DFT results

HSE06 predicts that BeGeAs2 (I-42d) has a calculated least direct gap of 1.71 eV and a calculated band gap with spin-orbit coupling of 1.18 eV.
RPBE against the same mixture relaxed again gives Cs2PtGe2 (P-1) (compare: mixture) an energy in RPBE above the mixture of its competing phases of 64 meV per atom.
r2SCAN predicts that TaNi5 (Cmmm) has a shear modulus of 98 GPa and a Young's modulus of 259 GPa.
r2SCAN predicts that AgInZrSe2S2 (211) (Imma) has a surface energy of 0.42 J/m2.
r2SCAN gives Cu4S3 (011) (P2_12_12) a work function of 5.61 eV.
r²SCAN+rVV10 gives orthorhombic perovskite barium hafnium sulfide a net magnetic moment of 0.00 μB/atom.
r2SCAN gives Ru2HfAl (110) (Fm-3m) a work function of 4.47 eV.
r²SCAN+U gives Ba4Fe3Ti(SO4)8 (P-1) (remark: the magnetic order is undecided) a largest atomic moment of 3.50 μB, a magnetisation of 0.18 T and a lead of parallel spins over the best other order of -1 meV per magnetic atom.
r²SCAN+U predicts that Ca7Fe8BTe8O48 (P1) has a bulk modulus of 93 GPa.
HSE06 predicts that Ca2BiTaO6 (R3) has a calculated band gap of 4.15 eV.
r2SCAN gives tin niobate (R3) a net magnetic moment of 0.00 μB/atom.
r2SCAN gives Th2ScSi2 (P4/mbm) (remark: the magnetic order is undecided) a net magnetic moment of 0.07 μB/atom.
r2SCAN gives Re3TcGa2Al2Si4 (100) (P4mm) a surface energy of 2.52 J/m2.
r²SCAN+rVV10 predicts that TiNiAl2 (P4/mmm) has a density of 4.85 g/cm³, an energy above competing phases of 15 meV/atom, a cohesive energy of 4.90 eV/atom and a states at Fermi level of 0.44 per eV per atom.
PBEsol predicts that CeZr2C2N (P4/nmm) has a density of 7.29 g/cm³, an energy above competing phases of 55 meV/atom and a states at Fermi level of 0.49 per eV per atom.
a learned potential, on a structure that the potential relaxed and DFT didn't gives CuZrNSe (R-3m) a volume by a learned potential, on a structure that it relaxed and DFT didn't of 15.18 Å³ per atom, a formation energy by a learned potential, on a structure that it relaxed and DFT didn't of -1.133 eV per atom and an energy above rivals by a learned potential, on a structure that it relaxed and DFT didn't of 62 meV per atom.
r²SCAN+U predicts that Ni2Si4O11 (P1) has a calculated least direct gap of 1.02 eV.
HSE06 predicts that CdGaSbTe (R3m) has a calculated band gap of 0.69 eV.
r2SCAN predicts that Ta3Co4Si4 (Immm) has a formation energy of -0.55 eV/atom.
r2SCAN predicts that Ba5NiCu4 (041) (Cmcm) (NSP calculation) has a surface energy of 0.27 J/m2.
r2SCAN gives BaZn2As2 (P-3m1) a formation energy of -0.78 eV/atom.
r2SCAN predicts that SrAgCuSiTe4 (I-4) has a net magnetic moment of 0.00 μB/atom.
r2SCAN gives HoMoO4Cl (C2/m) (remark: 4f moments left out) a net magnetic moment of 0.00 μB/atom.
r2SCAN gives HfTaCo3Ga (P6_3mc) (NSP calculation) a volume of 13.3 Å³/atom.